When fcc Ir(111) under a graphene monolayer (102 Å² surface cell) is calculated with PBEsol + Boltzmann transport (remark: the same calculation in r2SCAN missed its lab check), the diffuseness 1 - p of electron scattering (share of drift momentum lost, 0 if specular) is 0.540 and the added resistivity times thickness per surface of a thick film is 3.18 μΩ cm nm.
We ran r2SCAN on a Li atom occupying a C lattice site in 3C-silicon carbide (charge +3, Li relaxed off the site, like an interstitial beside a vacancy) and found that its distance from Li to C (the 3 nearest C among the neighbors of Li and of its starting site) is 1.94 Å, its stretching force constant between Li and C (the 3 nearest C among the neighbors of Li and of its starting site) is 4.7 eV/Å², its distance from Li to Si (the 3 nearest Si among the neighbors of Li and of its starting site) is 2.31 Å, its stretching force constant between Li and Si (the 3 nearest Si among the neighbors of Li and of its starting site) is 4.4 eV/Å², its distance from Li to Si (the 4th to 6th nearest Si among the neighbors of Li and of its starting site) is 2.35 Å and its stretching force constant between Li and Si (the 4th to 6th nearest Si among the neighbors of Li and of its starting site) is 3.6 eV/Å².
When an O atom (bonded to 1 In, 2 Ga and 1 Zn at 1.85 to 2.34 Å) in a-InGaZnO4 (cooling rate 270 K/ps) (defect-free, quenched sample 5) is calculated with r2SCAN (remark: such values missed their lab check; a learned potential made the glass), the quadrupole coupling C_Q of ¹⁷O is 3.62 MHz and the field-gradient asymmetry η is 0.43.
When SiH3* dissociation to SiH2* + H* over the hexagonal MoSi2(10-11) surface with Si termination is calculated with harmonic transition-state theory on RPBE//rev-vdW-DF2, the log10 of the forward rate constant in s⁻¹ (200 °C) is 12.7, the log10 of the forward rate constant in s⁻¹ (300 °C) is 12.7, the log10 of the forward rate constant in s⁻¹ (400 °C) is 12.7 and the log10 of the backward rate constant in s⁻¹ (300 °C, per site at unit coverages) is 9.1.
We ran r2SCAN on a Ga atom (neighbours O at 1.82, 1.84, 1.86 and 1.88 Å; nearest metal Zn at 2.80 Å; 2.32 Å from the defect) at an O vacancy (charge +1; the missing O was bonded to 1 Ga and 3 Zn; nearest metals Zn at 1.4 Å, Zn at 2.1 Å, Zn at 2.2 Å, Ga at 2.3 Å and Zn at 3.4 Å) in Ga-Zn-O in the amorphous phase (Ga:Zn at. ratio 1:5) (remark: not checked against measurements; a learned potential made the glass; this method's Ga and In couplings were 30 to 70% too small in two measured radicals; the isotropic part lacks core polarization; this form is never the stable one in HSE06) and found that its isotropic ⁶⁹Ga hyperfine coupling is -36.8 MHz, its principal ⁶⁹Ga hyperfine value (smallest in size) is -35.4 MHz, its principal ⁶⁹Ga hyperfine value (middle in size) is -37.4 MHz and its principal ⁶⁹Ga hyperfine value (largest in size) is -37.7 MHz.
We ran ωB97M-V//ωB97X-D3(BJ) on the gas-phase dissociation Hdmae⁺ → (CH3)2NCHCH2OH⁺ + H (parent molecule: 2-dimethylaminoethanol) (remark: not checked against measurements) and found that its dissociation energy at 0 K is 1.59 eV.
We ran r²SCAN+rVV10 on an unsupported (100) nanosheet comprising 8 cationic layers of t-HfO2 (P42/nmc) (indexed on a 3.6 × 3.6 × 5.2 Å cell, at +3% biaxial strain, bare) (remark: not checked against measurements; the film left that phase as it relaxed, and what it became depends on the search) and found that its excess energy per surface area (mean of both faces, relative to the equally strained crystal) is 1.637 J/m², its energy relative to the bulk monoclinic (P21/c) phase without strain is 678.3 meV per cation and its magnitude of the difference between its faces' vacuum levels is 0.00 eV.
When EtSH adsorbed on hydroxylated β-Ga2O3(010), with 5.8 terminal OH and 5.8 bridging OH per nm² (coverage 0.73 per nm², intact) is calculated with r²SCAN+rVV10, the deformation energy of the surface is 0.38 eV, the deformation energy of the adsorbate is 0.02 eV, the interaction energy of the deformed adsorbate and surface is -1.28 eV and the nonlocal dispersion term of the adsorption energy is -0.35 eV.
We ran r²SCAN with a full core hole on an O atom (neighbours Ga at 1.88 Å (which has 5 O), Zn at 1.93 Å (4 O), In at 2.06 Å (5 O)) in amorphous multicomponent oxide with In, Ga and Zn cations in a mole ratio of 1:1:4 (defect-free, quenched sample 1, 1 eV broadening, energy scale calibrated to ZnO's measured peak) (remark: such values missed their lab check; a learned potential made the glass) and found that its onset of the O K-edge absorption (where the cross-section reaches 0.25 Mb) is 531.61 eV, its centroid of the O K-edge absorption (over 528 to 548 eV) is 538.85 eV, its peak energy of the O K-edge absorption (1st of 5 peaks) is 533.5 eV, its peak energy of the O K-edge absorption (2nd of 5 peaks) is 536.0 eV, its peak energy of the O K-edge absorption (3rd of 5 peaks) is 537.2 eV and its peak energy of the O K-edge absorption (4th of 5 peaks) is 539.0 eV.
When the reaction Al(Me2amd)2* + F* + H(Me2amd)(g) → Al(Me2amd)3* + HF(g) (Me2amd = N,N'-dimethylacetamidinate) at the added Al atom (originally bonded to 5 F) on α-AlF3(01-12) with one added AlF3 unit (1.92 nm² cell) is calculated with rev-vdW-DF2//r²SCAN+rVV10 (remark: not checked against measurements; a state may be metastable), the reaction energy of the ligand's uptake is 1.04 eV.
We ran r2SCAN on a stack of Al-doped HfO2/SiO2 on Si(001) (interface 4, the lower (001) face of Si against SiO2) (remark: one small model of the interface; the same calculation in HSE06 missed its lab check) and found that its valence band offset (VBM of Si less that of amorphous SiO2) is 3.19 eV and its conduction band offset (CBM of amorphous SiO2 less that of Si) is 2.42 eV.
When scandium digermanide (Cmcm) is calculated with r²SCAN+SOC (remark: not checked against measurements), the ballistic conductance per area (across the (001) plane) is 0.704 ×10¹⁵ S/m², the ballistic conductance per area (across the (100) plane) is 0.591 ×10¹⁵ S/m², the ballistic conductance per area (across the (010) plane) is 0.438 ×10¹⁵ S/m², the ballistic conductance per area (across the (110) plane) is 0.585 ×10¹⁵ S/m², the ballistic conductance per area (across the (101) plane) is 0.629 ×10¹⁵ S/m² and the ballistic conductance per area (across the (011) plane) is 0.699 ×10¹⁵ S/m².
We ran PBEsol on F on O's site in a stack of orthorhombic Hf0.5Zr0.5O2 between W(001) electrodes (2.2 Å from the electrode's outer plane at interface 2, at a site bonded to 1 W + 2 Zr, 7.5×10¹³ per cm²) (remark: one site in one model) and found that its number of Bader electrons that the electrode gains from the defect is 0.25 and its Bader charge of the F atom is -0.79 e.
We ran transition-state theory on optB88-vdW//r²SCAN+rVV10 (no better than guessing on published processes) on the initial uptake of MoCl5 after the inhibitor tris(dimethylamino)(methyl)silane (100 Pa; a layer with a one-molecule gap in each cell wherever it stays) on clean Mo(110) compared with amorphous SiO2 with an OH density of 4.1 nm⁻² (precursor at 10 Pa) (remark: r2SCAN+rVV10 missed its lab check on sticking probabilities; first steps on ideal surfaces, not a film's selectivity; one patch of a glass that a learned potential made; the slab has a lower form; this approach missed its lab check on selectivity; uptake on Mo(110) may be too high; uptake on SiO2 is rough) and found that its log10 of the uptake rate on Mo(110) over that on SiO2 (250 °C) is 0.0 and its log10 of the uptake rate on Mo(110) over that on SiO2 (400 °C) is 0.3.
When the formation of C2* and adsorbed atomic carbon from CCC* on Ru/Si-terminated RuSi(110) (structure type CsCl) is calculated with RPBE//rev-vdW-DF2 (remark: not checked against measurements), the reaction energy (each species adsorbed separately) is 0.36 eV.
When wurtzite-type AlN with indium on 25% of the cation sites, segregated to every second (0001) plane (stress-free, Al36In12N48 cell) is calculated with PBEsol, the static permittivity perpendicular to c (at fixed strain) is 9.40 and the static permittivity along c (at fixed strain) is 10.43.